r2SCAN+rVV10 run on orthorhombic Sc2ZrCoCu2Al3 in Amm2, Cu_Sc^{0} center, supercell of 36 atoms finished: DOS within ~0.4 eV of EF = 0.736 states/eV per atom